Computed values

perovskite-phase SrTiO₃ with Sn occupying 5 of the Ti sites in 8 formula units, one SQS realization, zero-stress geometry, s.g. P1, a ≤ b ≤ c in pseudocubic notation | PBEsol on r2SCAN+rVV10 geometries (remark: this method missed its lab check; its symmetry isn't settled) | ε_∞,aa 4.82 | high-frequency dielectric constant along b 4.82 | high-frequency dielectric constant along c 4.85
Ge(110) with a monolayer of H (one on each outermost Ge atom), etch step (*Ge)(*GeH)2GeH + HF(g) → (*Ge)(*GeH)2GeF + H2(g) (HF replacing H), simulation box with 1.36 nm² in-plane area | HSE06-D3(BJ)//r2SCAN+rVV10 with a ωB97M-V cluster correction (remark: not checked against measurements) | pre-reaction adsorption energy (negative = favorable) -0.11 eV | E_rxn (non-interacting products minus non-interacting reactants) -0.32 eV | ΔE_rxn from isolated reactants to adsorbed products (before desorption) -0.38 eV | desorption energy E_des of the volatile product 0.06 eV
gaseous IrF2Cl2, name: dichlorodifluoroiridium | PBE0-D3(BJ)//ωB97X-D3(BJ) (remark: not checked against measurements) | first vertical ionization energy 11.25 eV | vertical electron affinity 4.17 eV | adiabatic electron affinity EA_ad 4.32 eV | vertical detachment energy of the anion 4.53 eV
SiO2 on Si(111), O atom (bonded to 2 Si at 1.59 to 1.60 Å with an angle of 141°; 5.9 Å into the amorphous SiO2 from the interface) in a stack | HSE (remark: one small model of the interface) | ground-state IAO charge of O -0.93 e
amorphous indium gallium oxide (In:Ga = 3:1 in atomic ratio) with interstitial oxygen, at a site where it relaxes in charge state 0 to a peroxide ion, with O–In bonds of 2.12 and 2.24 Å on one O and 2.20 and 2.28 Å on the other | HISS (remark: a learned potential made the glass; not checked against measurements, and a related check on crystals missed; one site in one model) | trap depth E_c − E_t (0/2−) 0.89 eV | trap level E_t − E_v (0/2−) 2.29 eV
In₂O₃ in the amorphous phase, O atom (bonded to 3 In; 3.51 Å from the defect) at an O vacancy holding one H (charge -1; as H on metal; the missing O was bonded to 3 In; nearest metals In at 2.1 Å, In at 2.4 Å, In at 2.5 Å, In at 3.2 Å and In at 3.6 Å) | r²SCAN (remark: such values missed their lab check; a learned potential made the glass; it may ionize in a larger cell; metals trap two of the electrons, and in HSE06 such forms are almost never as stable as charge +1; includes a lasting rearrangement of the glass) | electric quadrupole coupling constant C_Q of the O-17 nucleus 4.61 MHz | EFG asymmetry parameter η 0.52
SiBrCl* → SiBr* + Cl* on the Si-terminated tetragonal MoSi₂(112) surface | harmonic transition-state theory on rev-vdW-DF2 (remark: this method missed its lab check on barriers; the surface itself rearranges) | lg(k_rev/s⁻¹) at 300 °C, site-normalised, unit coverages 7.1
one Ta atom on free-standing monolayer 1H-MoSe2 with a vacancy of one Mo and all its six Se neighbours | HSE06+rVV10 on r2SCAN+rVV10 geometries (remark: not checked against measurements; the empty opening is metastable; leaving the opening costs more) | through-plane migration barrier across the sheet from the landing site 0.96 eV
Al on Ga's site with added F near the interface of amorphous Al2O3 on amorphous InGaZnO4, 2.2 Å into the amorphous InGaZnO4 from interface 1 | TASK (remark: one site in one model; one charge is only metastable; the glass itself may hold the carrier; an unsure charge correction; the same calculation in HSE06 missed its lab check) | trap energy E_T − E_V for the +1/-1 transition, with respect to the a-InGaZnO₄ valence band -0.27 eV | trap energy E_T − E_V for the 0/-1 transition, with respect to the a-InGaZnO₄ valence band -0.64 eV
O adatom on free-standing monolayer SnS (puckered) | r2SCAN+rVV10 (remark: an unsure charge correction; such values missed their lab check) | trap level E_t − E_v (2+/0) -0.17 eV | trap depth E_c − E_t (2+/0) 2.04 eV | absolute (+2/0) transition level (vacuum level = 0) -5.13 eV | trap level E_t − E_v (0/2−) 1.35 eV | trap depth E_c − E_t (0/2−) 0.52 eV | absolute (0/-2) transition level (vacuum level = 0) -3.60 eV
a Ga dangling bond (backed by three N) near the interface of Si3N4 on the polar faces of GaN, 0.6 Å into the GaN from interface 1, the Ga face, (0001), of GaN against Si3N4, total charge 0, reaction: Ga• + H2O → Ga-OH + H | LC-ωPBE (remark: one path at one site in one model; the bonds that change differ from those named; the released atom ends up bonded, not free; not checked against measurements) | apparent reaction barrier measured from the isolated neutral dangling bond and gaseous H₂O 0.76 eV
C (#227), B(C)-v(C) associate, charge 0, spin 1/2, about Cs symmetry, nucleus: C with 4 C at 1.54 to 1.56 Å, 2.44 Å from the atom with the most spin, mean of 2 alike, the higher in isotropic coupling's size of 2 such | r2SCAN on HSE06 geometries (remark: may be spin-contaminated; in a test radical the isotropic part was over 25% off the all-electron value) | isotropic ¹³C hyperfine coupling constant 27.3 MHz | b(¹³C) (where A∥ = a + 2b) 3.95 MHz